DFT results

With HSEsol, we obtain for monoclinic copper germanium telluride [Cm] a volume of 26.1 Å3/atom. Calculations on Cu2In2TeSeS2 [P1] with HSE06 yield an effective mass of electrons of 0.10 m₀. With vdW-DF2, we obtain for Mn substituting for Ga in chalcopyrite CuGaTe2 [I-42d] (1 in 10) (remark: doubtful: the moment doesn't fit the electron count, so bands are partly filled on this k-mesh) a total spin magnetic moment of the cell of 4.166 Bohr magnetons and a largest single-site spin moment (m_max) of 3.909 Bohr magnetons. With HSE06, we obtain for a neutral Sb-site vacancy in a sheet of InSbSe₃ (supercell of 20 atoms) a computed largest energy gap near the Fermi level of 0.443 eV and a computed E_gap (HOMO-LUMO) of 0.000 eV. With rev-vdW-DF2, we obtain for the (11-20) surface of RhAl3S6 [R-3] (9.0 Å film) (remark: doubtful: it includes the strain energy of another functional's geometry) a surface energy of 0.86 J m⁻². Calculations on monoclinic Pd₂AsTe(010) surface [P2₁/c] (12.9 Å thick) with r²SCAN yield a surface energy of 0.72 J m⁻². With r2SCAN+SOC, we obtain for trigonal In₂TaTi₃(112̄0) surface [P3̄m1] (9.3 Å thick) a surface energy of 1.82 J m⁻². Calculations on a Ge atom occupying a Tl lattice site in rhombohedral TlAgLi₂Cl₆ [R3] (substituted fraction x = 1/4) with PBEsol yield a ΔE_sub of 0.03 eV.